Calculated properties

Formula & Symmetry & Case & Theory & Work function [eV] \\
\hline
Cu4Au5 & I4/mmm, No. 139 & (411) face & DFT-r2SCAN & 4.9 \\